Simulation summary

Q: What does DFT-PBEsol give for CsCu2Br3 (Cmcm)?
A: The hole eff. mass (directional harmonic avg.) is 1.866 m₀.

Q: What does LAK give for Ge3SiO8 (C2/m) (-1% uniaxial strain along [001])?
A: The hole eff. mass (directional harmonic avg.) is 1.329 m₀, the ΔE vs. the undeformed cell is 1.014 meV atom⁻¹ and the uniaxial stress (+ tensile, − compressive) is -2.706 GPa.

Task: estimate the DFT-PBEsol result for ZrGe2SiO8 (C2) (remark: doubtful).
Answer: hole eff. mass (directional harmonic avg.) 4.000 m₀

Task: estimate the DFT-PBE result for GaAlSe3 (Cm) (remark: doubtful).
Answer: hole eff. mass (directional harmonic avg.) 0.899 m₀

Q: What does DFT-PBE give for Ta2O5 (Pmmn) (-1.5% uniaxial strain along [001], other dimensions held)?
A: The hole eff. mass (directional harmonic avg.) is 2.165 m₀, the ΔE vs. the undeformed cell is 4.859 meV atom⁻¹ and the uniaxial stress (+ tensile, − compressive) is -8.341 GPa.

Task: estimate the DFT-r2SCAN result for Zn4GeSiO8 (I-4) (-1% uniaxial strain along [110]) (remark: doubtful).
Answer: hole eff. mass (directional harmonic avg.) 3.025 m₀

Task: estimate the r²SCAN+D3(BJ)-ATM result for Ba3Ti2SnO9 (Cmmm) (+1.2% uniaxial strain along [100]) (remark: doubtful).
Answer: hole eff. mass (directional harmonic avg.) 1.247 m₀

Task: estimate the DFT-r2SCAN result for Mg3ZnCd2S3Se3 (Cm) (+3% uniaxial strain along [010], other dimensions held).
Answer: hole eff. mass (directional harmonic avg.) 0.518 m₀, ΔE vs. the undeformed cell 5.770 meV atom⁻¹ and uniaxial stress (+ tensile, − compressive) 2.600 GPa

Q: What does SCAN give for InAl3N4 (Cm) (remark: doubtful)?
A: The hole eff. mass (directional harmonic avg.) is 0.897 m₀.

Q: What does DFT-r2SCAN give for AlPb2NbO6 (Pmm2)?
A: The hole eff. mass (directional harmonic avg.) is 0.513 m₀.

Task: estimate the LAK result for LaBi2FeO6 (R3) (at 5 GPa) (remark: doubtful).
Answer: hole eff. mass (directional harmonic avg.) 2.161 m₀

Task: estimate the DFT-PBEsol result for Bi2FeAlO6 (R3) (remark: not the ground state; doubtful).
Answer: hole eff. mass (directional harmonic avg.) 4.629 m₀